Simulation summary

Formula & Symmetry & System & Method & Remark & Result \\
\hline
cubic NiSi2 & Fm-3m & free-standing 0.62 nm thick (111) film, 6 atomic planes, Si termination top and bottom, bulk-truncated d12(Si–Ni) = 0.78 Å, 300 K, I ∥ [10-1] & r²SCAN & not checked against measurements; a slightly lower magnetic state may exist & ballistic conductance normalised to width 5.06 G₀/nm; G_ballistic/A 0.631 ×10¹⁵ S/m²; ballistic G/A as a fraction of the bulk value 1.14; bulk-normalized conductivity (CRTA, same τ as bulk) 1.02 \\
amorphous oxide with a metal composition of In:Ga:Zn = 3:1:2 & - & Ga atom (bonded to 4 O; 3.67 Å from the defect) at interstitial H (charge -1; as a hydroxyl; nearest metals Ga at 2.4 Å, In at 2.6 Å, Zn at 2.7 Å, In at 2.7 Å and In at 2.9 Å) & HSE06 on r2SCAN geometries & such values missed their lab check; a learned potential made the glass; metals trap two of the electrons, and in HSE06 such forms are almost never as stable as charge +1; includes a lasting rearrangement of the glass & ⁷¹Ga QCC (C_Q) 7.9 MHz \\
4H-SiC & - & H_{i}, 4H structure, net charge -1 & HSE06 & - & on-site IFC of H (softest axis) 7.7 eV/Å²; middle eigenvalue of the on-site force-constant matrix of H 7.7 eV/Å²; largest eigenvalue of the on-site force-constant matrix of H 8.1 eV/Å² \\
non-crystalline InGaZnO4 & - & O atom (bonded to 1 In, 1 Ga and 2 Zn; 3.22 Å from the defect) at an O vacancy (charge +2; the missing O was bonded to 2 Ga and 1 Zn; nearest metals Ga at 2.3 Å, Zn at 2.6 Å, Ga at 3.0 Å, Ga at 3.4 Å and Zn at 3.4 Å) & r²SCAN & not checked against measurements; a learned potential made the glass; without the cell's charged background, about 0.2 eV higher per unit of positive charge; with the core hole its sign may differ & initial-state O 1s core-level binding energy shift relative to the O average in the defect-free film 0.76 eV; defect-induced initial-state shift in the O 1s binding energy of the same atom -0.03 eV \\
amorphous SiBCN with 8% H (modelled as Si28B24N54C8H10) & - & reaction Si-C + NH3 → Si-NH2 + H-C of one molecule with one Si-C bond, at one 1.82 Å bond picked as typical, with the attacked Si bonded to 3 N and 1 C, and the leaving C to 2 B and 2 Si at angles of 104°, 111° and 119° to the bond, at the transition state & r2SCAN+rVV10 & the glass is a bond-switching model; other bonds change too & Bader charge on Si at the site of attack 3.03 e; Bader charge on the leaving C atom -2.51 e; AIM charge on the nitrogen atom from the reactant molecule -1.58 e; AIM charge on the hydrogen atom being transferred 0.38 e \\
dried amorphous SiO2, with strained, exposed Si and 1.4 free OH per nm² & - & C atom (bonded to 2 H and 2 C; C-C 1.52 to 1.54 Å) of intact adsorbed BuPO3H2, coverage 0.69 per nm² & r2SCAN on r2SCAN+rVV10 geometries & one small patch, and a learned potential made the glass; the surface is metastable, as it has a lower form; at best metastable, as a reacted form is lower & C Bader charge (ground state) 0.12 e; Bader charge of C with the core hole (hole charge included) -1.04 e; increase in the adsorbate's Bader electron population with the core hole (an overestimate of the charge transfer) 0.06 \\
hydroxylated monoclinic ZrO2(-111), with 4.5 bridging OH per nm² & - & reaction O-H* + Ru(tmm)(CO)3 → O-Ru(CO)3(tmm·H)* (Ru(tmm)(CO)3 = tricarbonyl(trimethylenemethane)ruthenium) at a full inhibitor layer of aniline (bound by aniline + OH* → C6H6N* + H2O; 2.3 per nm²), 1.33 nm² cell & optB88-vdW//r2SCAN+rVV10 & not checked against measurements; from a constrained structure, not a true saddle; the true top may be higher & energy of the transition state with respect to the separated reactants 0.71 eV; reaction barrier from the adsorbed state 1.69 eV; TS energy on the inhibited surface relative to that on the uninhibited surface, each at its best site 0.58 eV \\
zinc-blende InP & F-43m & interstitial In, charge +2, spin 1/2, about Td symmetry, nucleus: In with 4 P at 2.54 to 2.64 Å, 5.26 Å from the atom with the most spin, mean of 4 alike & DD-PBE0 on HSE06 geometries & the isotropic part lacks core polarization & A_iso(¹¹⁵In) 364 MHz; axial hyperfine parameter b for indium-115 (with A∥ = a + 2b) 27.2 MHz \\